Computed values

According to DFT-LDA, BaCaHgP2 (space group P1, #1) (P1 order with 57% unlike pairs) (remark: doubtful: it includes the strain energy of another functional's geometry) has a ΔE relative to the Cmc21 configuration of 57.55 meV atom⁻¹.